DFT results

formula; system; functional; remark; result
monoclinic HfO2(-111) fluorinated to 18.3 F atoms/nm²; "C atom (bonded to H, 2 C and Mg; C-C 1.42 Å, C-Mg 2.31 Å; one of 5 alike) of intact adsorbed MgCp2, adsorbate coverage of 0.76 per nm²"; r2SCAN ΔSCF on r2SCAN+rVV10 geometries; "its lab check passed, but had no case like this; the surface is metastable, as it has a lower form; partly dissociated, with a bond stretched by over 18%; a bond of the surface opens"; C 1s BE (vs. E_vac of the adsorbate-free surface, one-point calibration to experiment) 290.62 eV
pristine Mo(110); "C atom (in C10H9Ni; bonded to H, 2 C and Ni; one of 4 alike) of reacted NiCp2 (split into C10H9Ni (on Mo) and H (on Mo)), adsorbate coverage of 0.89 per nm²"; RPBE ΔSCF on r2SCAN+rVV10 geometries; "its lab check passed, but had no case like this; other products may be lower"; BE(C 1s) relative to the Fermi edge with single-line experimental calibration 284.13 eV
hydroxylated α-Al2O3(0001), with 15.3 bridging OH per nm²; "C atom (bonded to 2 H, O and C; one of 5 alike) of intact adsorbed Nb(OEt)5, coverage 0.73 per nm²"; PBEsol ΔSCF on r2SCAN+rVV10 geometries; its lab check passed, but had no case like this; C 1s BE (vs. E_vac of the adsorbate-free surface, one-point calibration to experiment) 290.74 eV
(101) surface of α-cristobalite SiO2 with a single-silanol density of 4.9 nm⁻²; "C atom (in C5O5W; bonded to O and W; C-O 1.15 Å, C-W 1.96 Å) of the adsorbed product of the step W(CO)6 → W(CO)5* + CO, adsorbate coverage of 0.61 per nm²"; HSE06 ΔSCF on r2SCAN+rVV10 geometries; "its lab check passed, but had no case like this; the product may have lower forms"; C 1s BE (vs. E_vac of the adsorbate-free surface, one-point calibration to experiment) 292.07 eV
pristine Ta(110); "C atom (in C4F2; bonded to 2 C, and to 3 Ta of the surface) of reacted hexafluorobutadiene (split into 4 × F (on Ta) and C4F2 (on Ta)), adsorbate coverage of 0.81 per nm²"; RPBE ΔSCF on r2SCAN+rVV10 geometries; "its lab check passed, but had no case like this; other products may be lower"; BE(C 1s) relative to the Fermi edge with single-line experimental calibration 283.81 eV
ruthenium (0001) bearing a complete H adlayer in the fcc positions; C atom (bonded to 2 F, and to 2 Ru of the surface) of intact adsorbed CF2, adsorbate coverage of 0.99 per nm²; r2SCAN ΔSCF on r2SCAN+rVV10 geometries; "its lab check passed, but had no case like this; at best metastable, as a reacted form is lower; a bond of the surface opens"; BE(C 1s) relative to the Fermi edge with single-line experimental calibration 287.06 eV
bare Cu2O (111) substrate; C atom (bonded to O and Mo, and to O and 2 Cu of the surface) of intact adsorbed Mo(CO)6, adsorbate coverage of 0.81 per nm²; HSE06 ΔSCF on r2SCAN+rVV10 geometries; "its lab check passed, but had no case like this; another termination may be more stable; the surface is metastable, as it has a lower form; partly dissociated, with a bond stretched by over 18%; includes a rearrangement of the slab; a bond of the surface opens; less sure, as electrons probably drifted into a level that the hole pulls down"; C 1s BE (vs. E_vac of the adsorbate-free surface, one-point calibration to experiment) 292.83 eV
p(2×2) asymmetric-dimer phase of clean Si0.5Ge0.5(100); "C atom (in C8H13Pt; bonded to H and 2 C; C-C 1.37 to 1.45 Å) of reacted Pt(MeCp)Me3 (split into C8H13Pt (on Ge and Si) and CH3 (on Si)), adsorbate coverage of 0.82 per nm²"; r2SCAN ΔSCF on r2SCAN+rVV10 geometries; "its lab check passed, but had no case like this; one random arrangement of the alloy; other products may be lower; less sure, as electrons probably drifted into a level that the hole pulls down"; C 1s BE (vs. E_vac of the adsorbate-free surface, one-point calibration to experiment) 289.23 eV